Simulation summary

1. Si–N bond cleavage by aqueous OH⁻ in the silicon nitride cluster model Si(OH)3-NHSiH3, 2 further explicit waters, etchant at 1 mol/L, associative path: ωB97M-V/SMD//B3LYP-D4 (remark: this method missed its lab check; ωB97M-V's Si-N barriers are far below those from measured etch rates) gas-phase electronic part of the Gibbs energy barrier at 25 °C 40.3 kJ/mol, continuum solvation part of the Gibbs energy barrier at 25 °C 11.1 kJ/mol, zero-point part of the Gibbs energy barrier at 25 °C -4.5 kJ/mol, thermal enthalpy part of the Gibbs energy barrier at 25 °C -5.1 kJ/mol, entropic (-TΔS) part of the Gibbs energy barrier at 25 °C 11.7 kJ/mol
2. Si–F bond cleavage in Si(OH)3-F by OH⁻ in aqueous solution, 4 further explicit waters, etchant at 1 mol/L, associative path: ωB97M-V/SMD//B3LYP-D4 (remark: this method missed its lab check) gas-phase electronic part of the Gibbs energy barrier at 25 °C 64.4 kJ/mol, continuum solvation part of the Gibbs energy barrier at 25 °C -13.1 kJ/mol, zero-point part of the Gibbs energy barrier at 25 °C -5.5 kJ/mol, thermal enthalpy part of the Gibbs energy barrier at 25 °C -2.6 kJ/mol, entropic (-TΔS) part of the Gibbs energy barrier at 25 °C 2.5 kJ/mol
3. aqueous cleavage of the Si-H bond of Si(OSiH3)2(SiH3)-H (a cluster model of silicon's native oxide) by acid hydrolysis with H3O⁺, 3 further explicit waters, etchant at 1 mol/L, direct path with no adduct: ωB97M-V/SMD//B3LYP-D4 (remark: this method missed its lab check; probably too high, as the hydronium must stay beside the bond) gas-phase electronic part of the Gibbs energy barrier at 25 °C 45.2 kJ/mol, continuum solvation part of the Gibbs energy barrier at 25 °C 19.7 kJ/mol, zero-point part of the Gibbs energy barrier at 25 °C -0.7 kJ/mol, thermal enthalpy part of the Gibbs energy barrier at 25 °C -2.3 kJ/mol, entropic (-TΔS) part of the Gibbs energy barrier at 25 °C 60.8 kJ/mol
4. aqueous-phase reaction of H3PO4 with SiH3–NHSiH3 (hydrogen-rich nitride or polysilazane cluster model) that breaks the Si–N bond, 3 further explicit waters, etchant at 1 mol/L, associative path: ωB97M-V/SMD//B3LYP-D4 (remark: this method missed its lab check; rough, as its top isn't a saddle; ωB97M-V's Si-N barriers are far below those from measured etch rates) gas-phase electronic part of the Gibbs energy barrier at 25 °C -31.2 kJ/mol, continuum solvation part of the Gibbs energy barrier at 25 °C 10.4 kJ/mol, zero-point part of the Gibbs energy barrier at 25 °C 17.1 kJ/mol, thermal enthalpy part of the Gibbs energy barrier at 25 °C -4.5 kJ/mol, entropic (-TΔS) part of the Gibbs energy barrier at 25 °C 62.2 kJ/mol
5. oxidation by aqueous H2O2 plus HCl of the Si-Si back bond of SiF-Si at a corner of an H-capped Si10 cluster ((111) model), 3 further explicit waters, etchant at 1 mol/L, its parts already together, multistep oxidation: ωB97M-V/SMD//B3LYP-D4 (remark: this method missed its lab check) gas-phase electronic part of the Gibbs energy barrier at 25 °C 54.4 kJ/mol, continuum solvation part of the Gibbs energy barrier at 25 °C -7.4 kJ/mol, zero-point part of the Gibbs energy barrier at 25 °C -3.3 kJ/mol, thermal enthalpy part of the Gibbs energy barrier at 25 °C 0.2 kJ/mol, entropic (-TΔS) part of the Gibbs energy barrier at 25 °C 56.1 kJ/mol
6. Si–N bond cleavage by aqueous HF2⁻ in the silicon nitride cluster model Si(NH2)2(OH)-NHSiH3, 4 further explicit waters, etchant at 1 mol/L, associative path: ωB97M-V/SMD//B3LYP-D4 (remark: this method missed its lab check; probably overstates the barrier, as another protonated group would leave first; ωB97M-V's Si-N barriers are far below those from measured etch rates) gas-phase electronic part of the Gibbs energy barrier at 25 °C 152.5 kJ/mol, continuum solvation part of the Gibbs energy barrier at 25 °C -79.9 kJ/mol, zero-point part of the Gibbs energy barrier at 25 °C -6.6 kJ/mol, thermal enthalpy part of the Gibbs energy barrier at 25 °C -4.5 kJ/mol, entropic (-TΔS) part of the Gibbs energy barrier at 25 °C 11.0 kJ/mol
7. aqueous cleavage of the Si-C bond of SiH-CH2 at a corner of the cage Si4(CH2)6, whose other corners bear H (a cluster model of SiC) by HF, 3 further explicit waters, etchant at 1 mol/L, direct path with no adduct: ωB97M-V/SMD//B3LYP-D4 (remark: this method missed its lab check) gas-phase electronic part of the Gibbs energy barrier at 25 °C 234.0 kJ/mol, continuum solvation part of the Gibbs energy barrier at 25 °C -87.5 kJ/mol, zero-point part of the Gibbs energy barrier at 25 °C -2.3 kJ/mol, thermal enthalpy part of the Gibbs energy barrier at 25 °C 8.7 kJ/mol, entropic (-TΔS) part of the Gibbs energy barrier at 25 °C 30.8 kJ/mol
8. the aqueous cleavage of the Zn-O bond of Zn(OH)(H2O)2-OZn(OH)(H2O)2 (a cluster model of an oxide of In, Ga, Zn or Sn, such as IGZO or ITO) by oxalic acid, 3 further explicit waters, etchant at 1 mol/L, a path on which the metal first binds the new group: ωB97M-V/SMD//B3LYP-D4 (remark: this method missed its lab check; the metal has fewer neighbors than in many solids, so may react far more easily than its film; the metal may hold too few waters; ωB97M-V's barriers on metals are below measured ones; forms with a further bridge, which can be much lower, were left out) gas-phase electronic part of the Gibbs energy barrier at 25 °C 20.6 kJ/mol, zero-point part of the Gibbs energy barrier at 25 °C -0.6 kJ/mol, thermal enthalpy part of the Gibbs energy barrier at 25 °C -3.8 kJ/mol, entropic (-TΔS) part of the Gibbs energy barrier at 25 °C 5.8 kJ/mol